DFT results

Formula  Space group  Case  Functional  Remark  Vacuum work function [eV]
Al2CoHf  -  thin film exposing the (001) face, about 13 Å thick (on the ordered crystal's own axes), with Sn for the outermost Al  DFT-r2SCAN  -  4.54
GaTi4C2S(11-20) slab  P-6m2  7.8 Å film  r²SCAN+D3(BJ)-ATM  -  3.31
Rh4Ni5  -  (100) film, about 8 Å thick ({110} on the underlying cubic axes), with Co for the outermost Ni  DFT-r2SCAN  doubtful  4.31
HgTl2SiSe4(001) slab  I-42m  13.4 Å film  WC  -  5.45
Zn2Au4LaMg(10-10) slab  R-3m  5.1 Å film  DFT-r2SCAN  -  3.71
CrIr3  Pm-3m  (111) surface, 4.4 Å film  DFT-r2SCAN  doubtful  4.96
NbTaTi2N4(100) slab  I4/mmm  8.6 Å film  DFT-r2SCAN  -  2.83
HfMgSb(001) slab  P4/nmm  22.0 Å film  DFT (LDA)  -  3.75
Pd2UGe2(100) slab  I4/mmm  8.2 Å film  DFT (LDA)  not the ground state  4.34
FeTlSe2(100) slab  C2/m  5.1 Å film  DFT-r2SCAN  doubtful  4.19
FeAl5  Pmma  (001) surface, 13.9 Å film  DFT (LDA)  -  4.36
NiPdPtCo(100) slab  I-4m2  5.6 Å film  SOGGA  -  5.04